At the HSE06 on r²SCAN geometries level, an O atom (bonded to 2 In and 2 Zn at 1.93 to 2.32 Å) in amorphous InGaZnO_x (In/Ga/Zn molar ratio 5/1/6) (undefected host, quenched structure no. 4) (remark: such values missed their lab check; a learned potential made the glass) shows a ¹⁷O C_Q of 2.90 MHz.
At the HSE06 on r²SCAN geometries level, an O atom (bonded to 1 In and 2 Ga; 2.95 Å from the defect) at an O vacancy holding one H (charge +1; as H on metal; the missing O was bonded to 1 In, 1 Ga and 1 Zn; nearest metals Ga at 1.6 Å, Zn at 2.1 Å, In at 2.5 Å, Zn at 3.0 Å and In at 3.6 Å) in underdense amorphous InGaZnO4 of density 5.24 g/cm³ (remark: such values missed their lab check; a learned potential made the glass) shows a ¹⁷O C_Q of 6.21 MHz.
At the DFT-r2SCAN level, an O atom (bonded to 1 In and 2 Ga; 3.34 Å from the defect) at an O vacancy holding two H (charge +2; as one H on metal and a hydroxyl; the missing O was bonded to 2 In and 1 Ga; nearest metals Ga at 1.9 Å, In at 2.3 Å, In at 2.3 Å, Ga at 3.6 Å and In at 3.7 Å) in amorphous InGaO_x (In/Ga = 1/1) (remark: such values missed their lab check; a learned potential made the glass) shows a ¹⁷O C_Q of 5.28 MHz and an asymmetry parameter η of the electric field gradient tensor of 0.29.
According to LAK on r²SCAN geometries, an O atom (bonded to 3 Ga; 2.79 Å from the defect) (the higher in coupling of 2 such) at interstitial H (charge -1; as H on metal; nearest metals Ga at 1.5 Å, Ga at 2.3 Å, Ga at 3.0 Å, Ga at 3.4 Å and Ga at 3.5 Å) in Ga2O3 with an amorphous structure (remark: such values missed their lab check; a learned potential made the glass; usually not the lowest form at this charge; includes a lasting rearrangement of the glass) has a ¹⁷O C_Q of 5.16 MHz.
At the HSE06 on r²SCAN geometries level, an O atom (bonded to 4 In at 2.07 to 2.47 Å) in amorphous In-Ga-Zn oxide (In:Ga:Zn = 2:2:1) (defect-free, quenched sample 1) (remark: such values missed their lab check; a learned potential made the glass; the sign means little, as η is near 1) shows a ¹⁷O C_Q of 3.62 MHz.
According to DFT-r2SCAN, an O atom (bonded to 2 Ga and 1 Zn; 2.58 Å from the defect) at an O vacancy holding one H (charge -1; as H on metal; the missing O was bonded to 3 Ga; nearest metals Ga at 1.4 Å, Ga at 1.6 Å, Ga at 2.2 Å, Ga at 3.4 Å and Zn at 3.4 Å) in amorphous GaZnO_x (Ga/Zn = 2/1) (remark: such values missed their lab check; a learned potential made the glass; metals trap two of the electrons, and in HSE06 such forms are almost never as stable as charge +1) has a ¹⁷O C_Q of 5.83 MHz and an asymmetry parameter η of the electric field gradient tensor of 0.37.
At the DFT-r2SCAN level, an O atom (bonded to 2 In and 1 Ga; 2.82 Å from the defect) at an O vacancy (charge 0; the missing O was bonded to 1 In and 2 Ga; nearest metals Ga at 1.4 Å, Ga at 1.7 Å, In at 2.3 Å, Ga at 3.5 Å and Zn at 3.6 Å) in amorphous InGaZnO_x (In/Ga/Zn molar ratio 2/3/1) (remark: such values missed their lab check; a learned potential made the glass) shows a ¹⁷O C_Q of 4.76 MHz and an asymmetry parameter η of the electric field gradient tensor of 0.66.
According to DFT-r2SCAN, an O atom (bonded to 3 In and 1 Ga; 2.78 Å from the defect) at an O vacancy holding one H (charge +1; as H on metal; the missing O was bonded to 1 In and 2 Ga; nearest metals Ga at 2.1 Å, Ga at 2.5 Å, In at 3.1 Å, Ga at 3.2 Å and Ga at 3.6 Å) in amorphous InGaO_x (In/Ga = 2/1) (remark: such values missed their lab check; a learned potential made the glass) has a ¹⁷O C_Q of 2.62 MHz and an asymmetry parameter η of the electric field gradient tensor of 0.59.
According to LAK on r²SCAN geometries, an O atom (bonded to 2 In and 2 Zn at 1.94 to 2.07 Å) in amorphous InGaZnO_x (In/Ga/Zn molar ratio 1/1/2) (undefected host, quenched structure no. 4) (remark: such values missed their lab check; a learned potential made the glass) has a ¹⁷O C_Q of -1.35 MHz.
According to LAK on r²SCAN geometries, an O atom (bonded to 1 In and 2 Zn; to 1 In and 3 Zn without the defect; 2.96 Å from the defect) at an O vacancy (charge +2; the missing O was bonded to 1 In and 3 Zn; nearest metals Zn at 1.8 Å, Zn at 2.7 Å, In at 3.1 Å, Zn at 3.5 Å and Ga at 3.6 Å) in amorphous InGaZnO_x (In/Ga/Zn molar ratio 2/1/2) (remark: such values missed their lab check; a learned potential made the glass; includes a lasting rearrangement of the glass) has a ¹⁷O C_Q of 4.10 MHz.
At the LAK on r²SCAN geometries level, an O atom (bonded to 3 In and 1 Zn; 2.75 Å from the defect) at interstitial H (charge +1; as a hydroxyl; nearest metals Zn at 2.5 Å, Ga at 2.5 Å, In at 2.6 Å, In at 2.8 Å and In at 2.9 Å) in amorphous In-Ga-Zn oxide (In:Ga:Zn = 3:1:2) (remark: such values missed their lab check; a learned potential made the glass) shows a ¹⁷O C_Q of 3.37 MHz.
According to r²SCAN with semicore states, an O atom (bonded to 2 In and 1 Ga at 1.84 to 2.23 Å) in amorphous InGaZnO_x (In/Ga/Zn molar ratio 3/1/1) (undefected host, quenched structure no. 3) (remark: such values missed their lab check; a learned potential made the glass) has a ¹⁷O C_Q of 5.98 MHz.